Calculated properties

We ran hybrid DFT (HSE06) on Si on the Hf site next to Ca on the Hf site in m-HfO2 (remark: some electrons of Ca_Hf–Si_Hf(-4) may be the host's own; Ca_Hf–Si_Hf(-4) may not be converged; some electrons of Si_Hf(-2) may be the host's own) and found that its binding energy (> 0 is attractive) for Fermi level at the conduction band minimum is -0.35 eV.